Computed values

| Compound | Space group | Case | Functional | Remark | Shortest Hg–neighbor distance in the first coordination shell [angstrom] | First-shell Hg bond distance (max.) [angstrom] |
|---|---|---|---|---|---|---|
| C2H6Hg2O6S2 | C2/c | at 6 GPa | r2SCAN+D3(BJ) | doubtful | 2.294 | 2.294 |
| MgHg3Se4 | Pc | - | r²SCAN | - | 2.667 | 2.691 |